DFT results

HSE06 run on (100) Cu1 K2 Nb1 Se4 surface in Fddd, 5.7 Å thick layer finished: calculated direct band gap = 1.278 eV
PBEsol run on As2 Ca3 Hg2 P2 in Cm finished: near-Fermi-level density of states (DOS, window half-width ≈ 0.4 eV) = 0.125 states/eV per atom, mixing energy relative to Ca3Hg2As4 and Ca3Hg2P4 in the C2/m structure = 8.694 meV/atom